DFT results

With HSE06, we obtain for Na₃AgLi₄S₄ (P4̄3m, No. 215) (remark: doubtful: it includes the strain energy of another functional's geometry) an excess enthalpy over a mechanical mixture of F4̄3m NaLiS and F4̄3m AgLiS of 0.510 meV atom⁻¹.
Calculations on NaAg₃Li₄S₄ (P4̄3m, No. 215) with HSE06 (remark: doubtful: it includes the strain energy of another functional's geometry) yield an excess enthalpy over a mechanical mixture of F4̄3m NaLiS and F4̄3m AgLiS of 0.562 meV atom⁻¹.